Computed values

Formula & Space group & Theory & Theoretical energy band gap [eV] \\
\hline
orthorhombic Cs$_{4}$RbAu$_{5}$ & Cmcm & r2SCAN & 0.39 \\